First-principles data

monoclinic hafnium oxide, Re_Hf, total spin moment of 3 μB in the 0 charge state and 2 μB in the -1 charge state by r2SCAN (remark: such barriers missed their lab check, and real ones can be far lower) => classical capture barrier from the configuration-coordinate curves (electron capture at charge 0) 0.00 eV, Marcus capture barrier (electron capture at charge 0) 0.00 eV